Computed values

Q: What does LDA give for polar orthorhombic (Pca21) HfO2 with Sc on 6.25% of the cation sites and P on 6.25% of the cation sites (stress-free, one quasi-random Hf28Sc2P2O64 cell, single domain, axis 1 the long one and 3 along the polarization as counted from fluorite) (remark: not checked against measurements; uncertain, as one strain is very soft)?
A: The piezo coefficient d33 is -2.6 pm/V, the piezo coefficient d31 is -1.2 pm/V, the piezo coefficient d32 is -4.2 pm/V, the piezo coefficient d15 is -2.6 pm/V and the piezo coefficient d24 is 19.3 pm/V.

Task: estimate the HSE06 result for wurtzite Zn0.67Mg0.33O with S on 8.33% of the anion sites (stress-free, one quasi-random Zn32Mg16O44S4 cell, single domain) (remark: the same calculation in r2SCAN+rVV10 missed its lab check).
Answer: piezo coefficient d33 11.6 pm/V, piezo coefficient d31 -5.3 pm/V, piezo coefficient d15 -9.1 pm/V and clamped-film piezoelectric coefficient d33,f along c 6.50 pm/V

Task: estimate the LDA result for polar orthorhombic (Pca21) HfO2 with Y on 3.12% of the cation sites and P on 3.12% of the cation sites (stress-free, one quasi-random Hf30YPO64 cell, single domain, axis 1 the long one and 3 along the polarization as counted from fluorite) (remark: not checked against measurements).
Answer: piezo coefficient d33 -2.0 pm/V, piezo coefficient d31 -2.1 pm/V, piezo coefficient d32 -2.0 pm/V, piezo coefficient d15 -1.3 pm/V, piezo coefficient d24 8.2 pm/V and clamped-film piezoelectric coefficient d33,f along c -3.48 pm/V

Task: estimate the PBEsol result for ZrO₂ (polar orthorhombic, No. 29) doped with Ca and Ta on 6.25% and 12.5% of the cation sites respectively (σ = 0, Zr₂₆Ta₄Ca₂O₆₄ SQS (one configuration), monodomain, direction 1 = longest axis, direction 3 = +P defined from the fluorite structure) (remark: not checked against measurements).
Answer: piezo coefficient d33 -1.7 pm/V, piezo coefficient d31 -3.1 pm/V, piezo coefficient d32 -2.9 pm/V, piezo coefficient d15 -1.8 pm/V, piezo coefficient d24 13.7 pm/V and clamped-film piezoelectric coefficient d33,f along c -3.61 pm/V

Q: What does PBEsol give for La,Gd-codoped polar orthorhombic (Pca2_1) Hf₀.₅Zr₀.₅O₂ with La on 6.25% and Gd on 6.25% of the cation sites and compensating vacancies on 3.12% of the O sites (σ = 0, Hf₁₄Zr₁₄La₂Gd₂O₆₂ SQS (one configuration), monodomain, direction 1 = longest axis, direction 3 = +P defined from the fluorite structure) (remark: not checked against measurements)?
A: The piezo coefficient d33 is -1.7 pm/V, the piezo coefficient d31 is 0.1 pm/V, the piezo coefficient d32 is -2.2 pm/V, the piezo coefficient d15 is 2.6 pm/V, the piezo coefficient d24 is 10.5 pm/V and the clamped-film piezoelectric coefficient d33,f along c is -2.49 pm/V.

Task: estimate the r2SCAN result for wurtzite-structure ZnS with 41.7% of its cation sites occupied by Mg (unstressed single-domain crystal, disorder represented by a single Zn₂₈Mg₂₀S₄₈ quasirandom cell) (remark: not checked against measurements).
Answer: piezo coefficient d33 5.0 pm/V, piezo coefficient d31 -2.6 pm/V, piezo coefficient d15 -6.5 pm/V and clamped-film piezoelectric coefficient d33,f along c 3.04 pm/V

Task: estimate the HSE06 result for wurtzite Zn0.67Mg0.33O with Si on 4.17% of the cation sites and compensating vacancies on 4.17% of the cation sites (stress-free, one quasi-random Zn28Mg16Si2O48 cell, single domain) (remark: the same calculation in r2SCAN+rVV10 missed its lab check).
Answer: piezo coefficient d33 13.5 pm/V, piezo coefficient d31 -5.7 pm/V, piezo coefficient d15 -8.6 pm/V and clamped-film piezoelectric coefficient d33,f along c 7.80 pm/V

Q: What does LDA give for Pca2₁ ZrO₂:C (3.12% anion-site substitution, 3.12% of O sites vacant for charge compensation) (zero stress, Zr₃₂C₂O₆₀ supercell, single domain, axis 1 ∥ long axis, axis 3 ∥ P (fluorite reference)) (remark: not checked against measurements)?
A: The piezo coefficient d33 is -1.8 pm/V, the piezo coefficient d31 is 2.3 pm/V, the piezo coefficient d32 is -2.9 pm/V, the piezo coefficient d15 is 1.2 pm/V, the piezo coefficient d24 is 15.5 pm/V and the clamped-film piezoelectric coefficient d33,f along c is -2.10 pm/V.

Task: estimate the HSE06 result for HfO₂ (polar orthorhombic, No. 29) doped with Sc and Mo on 12.5% and 6.25% of the cation sites respectively (σ = 0, Hf₂₆Sc₄Mo₂O₆₄ SQS (one configuration), monodomain, direction 1 = longest axis, direction 3 = +P defined from the fluorite structure) (remark: not checked against measurements).
Answer: piezo coefficient d33 -2.6 pm/V, piezo coefficient d31 -9.8 pm/V, piezo coefficient d32 -1.6 pm/V, piezo coefficient d15 -8.7 pm/V, piezo coefficient d24 4.6 pm/V and clamped-film piezoelectric coefficient d33,f along c -4.71 pm/V

Q: What does r2SCAN+rVV10 give for Pca2₁ HfO₂:C (3.12% anion-site substitution, 3.12% of O sites vacant for charge compensation) (zero stress, Hf₃₂C₂O₆₀ supercell, single domain, axis 1 ∥ long axis, axis 3 ∥ P (fluorite reference)) (remark: not checked against measurements)?
A: The piezo coefficient d33 is -2.1 pm/V, the piezo coefficient d31 is -2.2 pm/V, the piezo coefficient d32 is -1.3 pm/V, the piezo coefficient d15 is -0.4 pm/V, the piezo coefficient d24 is 7.8 pm/V and the clamped-film piezoelectric coefficient d33,f along c is -3.19 pm/V.